Computed values

- InGeGaTe₃ (space group C2, no. 5): WC electronic DOS in a window of about ±0.4 eV centered on the Fermi energy 0.401 states/eV per atom
- SrCr₂C₂ (space group I4/mmm, no. 139), +0.5% (001) biaxial strain: r2SCAN meta-GGA (remark: without LO-TO splitting) highest optical phonon frequency at Γ 568 cm-1
- SiSSe (space group Cmmm, no. 65): HSE06+D3(BJ) calculated lowest direct bandgap 3.134 eV
- FeCo (space group Amm2, no. 38): r2SCAN meta-GGA (remark: doubtful: it relaxed to a cell whose proportions differ from the given one's by over 8%) electronic DOS in a window of about ±0.2 eV centered on the Fermi energy 0.770 states/eV per atom, spin polarization near E_F -66.33 %, maximum local spin moment 2.925 Bohr magnetons; vs experimental value: FeCo (CuZn type, Pm-3m): ordered moment 3 μB (for Fe, ordered state)
- Ta₂In (space group I4/mmm, no. 139), lattice fixed to that of V₂In: HSE06 hybrid DFT calculated band gap E_g 0.00 eV
- Hf₆CO₂ (space group P3̄1m, no. 162): DFT (PBEsol) volume per atom 15.2 Å³ per atom
- BaSrPdGa (space group R3m): PET-MAD-S 1.6 (machine-learned potential) G_Hill 9.49 GPa, modulus of elasticity (Hill average) 25.12 GPa, elastic modulus C11 49.29 GPa, elastic modulus C12 25.95 GPa, elastic modulus C13 11.21 GPa, elastic modulus C33 30.21 GPa
- Rb₂NaHgF₆ (space group Fm3̄m, no. 225), lattice fixed to that of Rb₂NaZnF₆: HSE06 hybrid DFT (remark: doubtful: the average over energy may be far from the value at the Fermi level itself, and can even change the other way) electronic DOS in a window of about ±0.2 eV centered on the Fermi energy 0.774 states/eV per atom
- Rh2O3(II)-type Ga₂O₃, -1% [001] uniaxial strain: DFT (PBEsol) calculated lowest direct bandgap 2.634 eV; vs experimental value: unstrained Ga2O3 (β, C2/m): smallest direct gap 4.9 eV (ARPES)
- CdMgSSe (space group Pmn2₁, no. 31): r2SCAN meta-GGA highest Γ-point phonon frequency of the simulation cell 342.5 cm-1
- SrCuAsF (space group P4/nmm), +3.38% shear strain between [100] and [001]: r2SCAN meta-GGA electronic DOS in a window of about ±0.2 eV centered on the Fermi energy 0.359 states/eV per atom, E(ε) − E(0) 2.733 meV/atom, shear stress 1.425 GPa
- Cd2Zn3Te5 (space group I-4m2): r2SCAN meta-GGA hole effective mass (harmonic mean over directions) 0.227 mₑ
- HfMnGa (space group I4mm): DFT-LDA bulk modulus B_0 173 GPa
- Au₄Zr₂Se₃S₃ (space group Cm, no. 8): vdW-DF-cx (remark: doubtful: it includes the strain energy of another functional's geometry) formation energy from the elements -0.65 eV atom⁻¹
- W (space group P6/mmm, no. 191): EAM (force field) (remark: doubtful: it relaxed to a cell whose proportions differ from the given one's by over 8%; without LO-TO splitting) highest optical phonon frequency at Γ 185 cm-1
- YIn₂AlN₄ (space group Pmm2, no. 25): HSE06 hybrid DFT calculated band gap E_g 1.90 eV